DFT results

A neutral Cu vacancy (site 5 of 5) in LaCu10In (Pmmm) (24-atom cell) was studied in r2SCAN, where its density of states within about 0.4 eV of the Fermi level equals 0.397 states/eV per atom.
Ni₃Ge₂ (No. 13) was studied in optB88-vdW, where its density of states within about 0.4 eV of the Fermi level equals 0.495 states/eV per atom.